At the rev-vdW-DF2 level, one silver atom incorporated on the nickel sublattice of NiSi2 at 3.8 Å below the silicon-terminated (111) face (remark: metastable, as a structure with a displaced host atom lies lower) shows a height of Ag above the clean surface's top atoms of -3.69 Å, a displacement of Ag from the lattice site of 0.12 Å, a distance from Ag to the nearest Si of 2.50 Å, a Bader charge of Ag of -0.85 e and a largest displacement of a host atom of 0.31 Å.

At the rev-vdW-DF2 level, one silver atom incorporated in MnP-type RhSi at the silicon lattice site 1.4 Å below the (011) surface terminated by silicon (shortest axis b, longest axis c, silver relaxes out of the lattice site) shows a height of Ag above the clean surface's top atoms of 0.87 Å, a displacement of Ag from the lattice site of 2.26 Å, a distance from Ag to the nearest Si of 2.51 Å, a distance from Ag to the nearest Rh of 2.68 Å, a Bader charge of Ag of -0.05 e and a largest displacement of a host atom of 0.22 Å.

At the rev-vdW-DF2 level, Ag-doped stepped Rh(211) (one substitutional dopant in the top plane) shows a height of Ag above the clean surface's top atoms of 0.29 Å, a displacement of Ag from the lattice site of 0.30 Å, a distance from Ag to the nearest Rh of 2.79 Å, a Bader charge of Ag of 0.02 e and a largest displacement of a host atom of 0.08 Å.

According to rev-vdW-DF2, Ag in place of one Si atom 4.4 Å below the Si-terminated tetragonal WSi2(112) surface has a height of Ag above the clean surface's top atoms of -4.35 Å, a displacement of Ag from the lattice site of 0.08 Å, a distance from Ag to the nearest Si of 2.59 Å, a distance from Ag to the nearest W of 2.70 Å, a Bader charge of Ag of -0.41 e and a largest displacement of a host atom of 0.32 Å.

At the rev-vdW-DF2 level, substitutional Ag at a site 1.8 Å below the Ir(100) surface (remark: the real surface reconstructs, unlike this one) shows a height of Ag above the clean surface's top atoms of -1.89 Å, a displacement of Ag from the lattice site of 0.06 Å, a distance from Ag to the nearest Ir of 2.72 Å, a Bader charge of Ag of 0.18 e and a largest displacement of a host atom of 0.05 Å.

At the rev-vdW-DF2 level, substitutional Ag on one Al site 1.1 Å below the Al-terminated Al3Ti(110) surface shows a height of Ag above the clean surface's top atoms of -1.00 Å, a displacement of Ag from the lattice site of 0.11 Å, a distance from Ag to the nearest Al of 2.71 Å, a distance from Ag to the nearest Ti of 2.82 Å, a Bader charge of Ag of -1.20 e and a largest displacement of a host atom of 0.10 Å.

According to rev-vdW-DF2, substitutional Ag at a site 2.1 Å below the Mo(110) surface has a height of Ag above the clean surface's top atoms of -2.15 Å, a displacement of Ag from the lattice site of 0.02 Å, a distance from Ag to the nearest Mo of 2.78 Å, a Bader charge of Ag of -0.56 e and a largest displacement of a host atom of 0.16 Å.

According to rev-vdW-DF2, Ag_Rh in RhAl(110) (Al/Rh-terminated, site depth 0.2 Å) has a height of Ag above the clean surface's top atoms of 0.13 Å, a displacement of Ag from the lattice site of 0.32 Å, a distance from Ag to the nearest Al of 2.68 Å, a distance from Ag to the nearest Rh of 2.97 Å, a Bader charge of Ag of -0.81 e and a largest displacement of a host atom of 0.12 Å.

According to rev-vdW-DF2, Ag in place of one Si atom 4.4 Å below the Si-terminated C54-TiSi2(111) surface (axes a < b < c) (remark: the clean surface is partly reconstructed) has a height of Ag above the clean surface's top atoms of -4.24 Å, a displacement of Ag from the lattice site of 0.16 Å, a distance from Ag to the nearest Si of 2.49 Å, a distance from Ag to the nearest Ti of 2.65 Å, a Bader charge of Ag of -0.65 e and a largest displacement of a host atom of 0.21 Å.

According to rev-vdW-DF2, a single Ag-for-Al substitution 2.2 Å under the mixed Al–Ir termination of IrAl(110) has a height of Ag above the clean surface's top atoms of -2.24 Å, a displacement of Ag from the lattice site of 0.01 Å, a distance from Ag to the nearest Ir of 2.64 Å, a distance from Ag to the nearest Al of 2.98 Å, a Bader charge of Ag of 0.01 e and a largest displacement of a host atom of 0.15 Å.

According to rev-vdW-DF2, substitutional Ag at a site 1.5 Å below the W(100) surface has a height of Ag above the clean surface's top atoms of -1.04 Å, a displacement of Ag from the lattice site of 0.44 Å, a distance from Ag to the nearest W of 2.89 Å, a Bader charge of Ag of -0.47 e and a largest displacement of a host atom of 0.68 Å.

At the rev-vdW-DF2 level, Ag in place of one Ru atom 3.0 Å below the Ru(10-10) surface shows a height of Ag above the clean surface's top atoms of -3.02 Å, a displacement of Ag from the lattice site of 0.01 Å, a distance from Ag to the nearest Ru of 2.70 Å, a Bader charge of Ag of -0.11 e and a largest displacement of a host atom of 0.07 Å.